rock-salt TaC, Ta 4f7/2 level by HSE => binding energy relative to the Fermi level 23.44 eV
MgZnTi₂O₆ (R3, No. 146) by r²SCAN => max. EO coefficient rij 1.56 pm/V, maximum n³r 18.1 pm/V, largest n³r divided by the dielectric constant along the field 0.77 pm/V
SrLu₂O₄ (Fd3̄m, No. 227) by r²SCAN => calculated smallest valence-to-conduction band separation at the same k-point 3.91 eV
antiperovskite Mg₃BiN by r²SCAN => average self-force constant of Mg 90 N/m, average self-force constant of Bi 105 N/m, average self-force constant of N 138 N/m
MgPd₇As₂ (I4/mmm, No. 139) by r²SCAN => relative increase in electrical resistivity with temperature at room temperature 0.35 % per K, ρ(77 K) 2.5 uOhm cm, lowest 8 nm nanowire resistivity among the three axes at room temperature 33 uOhm cm, current-weighted MFP at room temperature 16 nm, Drude momentum relaxation time at room temperature 21 fs, Wiedemann–Franz estimate of κe at room temperature 53 W/mK
Lu₂MnS₄ (Fd3̄m, No. 227), at 300 K by r²SCAN => ω at 50% κph accumulation (100 nm grains) 48 1/cm, ω at 90% κph accumulation (100 nm grains) 101 1/cm
Li₇Sn₂ (Cmmm, No. 65) by r2SCAN + SOC (remark: The undoped crystal's own electrons and holes change the coefficient by 10 μV/K or more up to 10²⁰ per cm³ at 300 K, up to 10²¹ at 600 K and up to 10²¹ at 900 K, and the second set's often at heavier doping and lower temperature too. Those values, of which some even have their sign reversed, hang on the overlap, and on giving electrons and holes the same relaxation time. r2SCAN can close a real gap. HSE06 gives these bands no gap) => 300 K intrinsic carrier concentration 1.4e+21 per cm³, 600 K intrinsic carrier concentration 1.4e+21 per cm³, 900 K intrinsic carrier concentration 1.5e+21 per cm³
Mg₃Si₉B₃₆C (R3m, No. 160), holes by HSE06 + SOC => Seebeck coefficient at room temperature and a carrier concentration of 1e+18 cm⁻³ 594 μV/K, Seebeck coefficient at room temperature and a carrier concentration of 1e+19 cm⁻³ 396 μV/K, Seebeck coefficient at room temperature and a carrier concentration of 1e+20 cm⁻³ 203 μV/K, Seebeck coefficient at room temperature and a carrier concentration of 1e+21 cm⁻³ 46 μV/K